Computed values

ordered Ba0.5Sr0.5Zr0.5Ti0.5O3 (Pmmm) | optB88-vdW+U | hole eff. mass (directional harmonic avg.): 1.299 m_e
ordered Mg0.5Zn0.5GeO3 (R3) | DFT-LDA (remark: doubtful) | hole eff. mass (directional harmonic avg.): 2.946 m_e
NaLiBa2Pd2H6 (P-3m1) | GGA-PBEsol | hole eff. mass (directional harmonic avg.): 0.556 m_e | GH: 15.32 GPa | aggregate Young's modulus Y (VRH): 40.90 GPa | highest zone-center phonon frequency of the computed cell: 1552 cm-1 | Poisson's ratio (Hill): 0.335
InGaAlN3 (Cm) | DFT-LDA | hole eff. mass (directional harmonic avg.): 0.455 m_e
TiV2WO10 (Pmn21) | r2SCAN+rVV10 (remark: doubtful) | hole eff. mass (directional harmonic avg.): 2.156 m_e
Al4SbAs3 (P-43m) | r2SCAN meta-GGA | hole eff. mass (directional harmonic avg.): 0.238 m_e | GH: 41.27 GPa | aggregate Young's modulus Y (VRH): 103.5 GPa | highest zone-center phonon frequency of the computed cell: 393.7 cm-1 | enthalpy of mixing ΔH_mix from the F-43m end members AlSb and AlAs: 32.60 meV per atom
Mg2Zn2H5F3 (Cm) | GGA-PBE | hole eff. mass (directional harmonic avg.): 0.785 m_e
LaSi2TaO8 (I-4m2) | revPBE (remark: doubtful) | hole eff. mass (directional harmonic avg.): 1.337 m_e
ordered Cd0.5Mg0.25Zn0.25Te (P-42m) | RPBE | hole eff. mass (directional harmonic avg.): 0.236 m_e | enthalpy of mixing ΔH_mix from the P-4m2 end members CdZnTe2 and CdMgTe2: 2.341 meV per atom
HfSiO4 (Fmmm) | GGA-PBEsol (remark: doubtful) | hole eff. mass (directional harmonic avg.): 1.773 m_e
CdZnCl4 (P2/m) | DFT-LDA (remark: doubtful) | hole eff. mass (directional harmonic avg.): 1.247 m_e
ordered Sb2Te1.25S1.75 (Pm) | r2SCAN+rVV10 | hole eff. mass (directional harmonic avg.): 0.439 m_e